Calculated properties

r2SCAN+rVV10 run on α-cristobalite SiO2(101) with 4.9 single silanols per nm², band of the bend of OH bonded to Si (mixed with the Si-O stretch of OH bonded to Si; motion of the slab's own bonds; the lower in wavenumber of 2 such; one mode per cell) at the reacting site before the step O-SiMe3* + SiCl4 → O-SiCl3* + SiMe3Cl (earlier: SiMe3(NMe2) binds at O-H and loses NMe2 as HNMe2), 1.6 nm² cell (remark: not checked against measurements) finished: IR intensity per cell with the field normal to the surface = 0.4 km/mol